Calculated properties

Compound	Space group	System	Theory	Directionally averaged κ$_{L}$ at 300 K from the r2SCAN phonon BTE with one element's mass altered [W m-1 K-1]	Phonon thermal conductivity κ$_{ph}$ in the highest-κ direction at 300 K, from the Boltzmann equation with r2SCAN and a modified mass for one element [W m-1 K-1]	Smallest principal component of the lattice thermal conductivity tensor at 300 K from the Boltzmann transport equation with r²SCAN and a modified mass for one element [W m-1 K-1]	r2SCAN-BTE phonon thermal conductivity anisotropy factor (highest/lowest direction) at 300 K after changing the atomic mass of one element	Orientationally averaged lattice thermal conductivity κ$_{l}$ at 300 K with monoisotopic elements and mass substitution on one species (Peierls–Boltzmann equation, r2SCAN) [W m-1 K-1]	Mean fractional linewidth ⟨Γ/ω⟩ at T = 300 K from the phonon BTE (r2SCAN, one element assigned a different mass) [%]
Sc2TeO6	P321	temperature: 300, mass of: Te, mass: 45.0	Boltzmann equation in r2SCAN, with Te's mass set to 45	7.54	8.01	7.30	1.10	7.57	1.30
Sc2Si2O7	P21/m	temperature: 300, grain: 20, mass of: Sc, mass: 88.9	Boltzmann equation in r2SCAN, with Sc's mass set to 88.9	3.95	4.41	3.35	1.32	3.95	3.41
Cu2SiTe3	Cc	temperature: 300, mass of: Te, mass: 32.0	Boltzmann equation in r2SCAN, with Te's mass set to 32	6.37	6.68	6.17	1.08	6.41	2.30
Cu2In2TeS3	C2	temperature: 300, mass of: In, mass: 69.7	Boltzmann equation in r2SCAN, with In's mass set to 69.7	6.14	6.38	5.97	1.07	6.19	2.54
ABW-type CsAlSiO$_{4}$	-	temperature: 300, mass of: Cs, mass: 39.0	Boltzmann equation in r2SCAN, with Cs's mass set to 39	2.15	2.74	1.07	2.57	2.16	4.64
wurtzite-stannite Cu$_{2}$CdSiS$_{4}$	-	temperature: 300, mass of: Si, mass: 72.6	Boltzmann equation in r2SCAN, with Si's mass set to 72.6	4.12	4.55	3.48	1.31	4.16	2.95
MgHfO$_{3}$	R$\bar{3}$, rhombohedral	temperature: 300, mass of: Hf, mass: 24.3	Boltzmann equation in r2SCAN, with Hf's mass set to 24.3	13.13	13.45	12.49	1.08	13.26	1.42
KLaSe$_{2}$	R$\bar{3}$m, rhombohedral	temperature: 300, mass of: K, mass: 132.9	Boltzmann equation in r2SCAN, with K's mass set to 132.9	2.25	2.68	1.37	1.96	2.27	2.04